Simulation summary

Within PBEsol, PbCoF6 (R-3) is found to have a volume per atom of 13.9 Å³/atom.